First-principles data

Within DFT-r2SCAN, SrN (strontium mononitride) [C2/m, no. 12] (at 300 K) is found to have a median mean free path (MFP) of heat-conducting phonons of 24 nm and a median lifetime of heat-carrying phonons of 9.8 ps.
Within DFT-r2SCAN, Cu2CdSnSe2S2 [Fmm2] is found to have a √⟨u²⟩ per Cartesian component for Cu at 0 K of 0.055 Å, a √⟨u²⟩ per Cartesian component for Cd at 0 K of 0.046 Å, a √⟨u²⟩ per Cartesian component for Sn at 0 K of 0.039 Å, a √⟨u²⟩ per Cartesian component for Se at 0 K of 0.044 Å and a √⟨u²⟩ per Cartesian component for S at 0 K of 0.052 Å.
Electrons in Ge5Te4Se [C2/m] was studied in r²SCAN+SOC (remark: The undoped crystal's own electrons and holes change the coefficient by 10 μV/K or more up to 10¹⁸ per cm³ at 300 K, up to 10¹⁹ at 600 K and up to 10²⁰ at 900 K, and the second set's often at heavier doping and lower temperature too. Those values, of which some even have their sign reversed, hang on the gap, and on giving electrons and holes the same relaxation time. r2SCAN usually makes a gap too narrow. HSE06 gives these bands a gap of 0.27 eV), where its thermopower at 900 K for a doping level of 1e+18 cm⁻³ equals 37 uV/K and its thermopower at 900 K for a doping level of 1e+19 cm⁻³ equals 2 uV/K.
InMnPt2 [Pmmn, no. 59] was studied in r²SCAN+SOC, where its orbital contribution to the Mn magnetic moment with spins oriented along [−0.01 1 0] equals 0.017 μ_B and its orbital moment μ_L of Mn for spins parallel to the c axis equals 0.032 μ_B.
Within DFT-r2SCAN, iridium-193 Mössbauer spectra of AgF5Ir [C2/c, no. 15] is found to have a ΔE_Q(Ir) of -2.54 mm/s, an iridium electric field gradient (V_zz) of -16.0 ×10²¹ V/m² and a η_Q(Ir) of 0.45.
As measured, YSb (Fm-3m) has a bulk modulus of 58 GPa. rock-salt YSb [Fm-3m] was studied in optB86b-vdW, where its B_0 equals 64 GPa.
Au4Ti [I4/m, no. 87] was studied in DFT-r2SCAN, where its Au quadrupolar coupling magnitude equals 70.2 MHz and its highest-frequency Au NQR line equals 35.3 MHz.
Cr3Mn2V3 [Pmmm, no. 47] was studied in DFT-r2SCAN (remark: may be wrong, to judge by measurements), where its magnon stiffness equals 17800 meV Å² and its exchange stiffness constant equals 53 pJ/m.
Na2Se2 [P63/mmc] was studied in HSE06+SOC, where its intrinsic carrier concentration n_i at T = 600 K equals 1.8e+14 cm^-3.
Gd2BiAuO6 [P-1] was studied in DFT-r2SCAN, where its gold electric field gradient (V_zz) equals 12.6 ×10²¹ V/m², its η_Q(Au) equals 0.65, its Au quadrupolar coupling magnitude equals 167 MHz and its highest-frequency Au NQR line equals 89.2 MHz.
Within r²SCAN+rVV10 with HSE06 band edges, interstitial Bi in TlBiS2 [R-3m] (remark: further charges may be stable) is found to have a 0–0 transition energy for hole capture starting from charge state +2 of 0.42 eV, an E_rel (h⁺ capture at q = +2) of 0.32 eV, a mean phonon energy E_ph for capture of a hole by the +2 charge state of 12 meV and a classical hole capture barrier (q = +2) of 0.01 eV.
Within r²SCAN with HSE06 band edges, the point defect N_i in ordered In0.125Al0.875N [Cm, no. 8] is found to have a no. of unpaired electrons for defect charge +3 of 0.00.